Calculated properties

| Crystal | Symmetry | Case | Functional | Remark | Density of states within about 0.4 eV of the Fermi level [states/eV per atom] | Spin polarisation near the Fermi level [%] | Net spin moment of the cell [μB] |
|---|---|---|---|---|---|---|---|
| tetragonal Ti₂FeRh₅B₂ | P4/mbm, tetragonal | neutral B vacancy, calculated in a cell of 40 atoms | r2SCAN | doubtful: the cells may be in different spin or electronic states, so their differences needn't come from the stated change | 0.604 | -8.73 | 20.48 |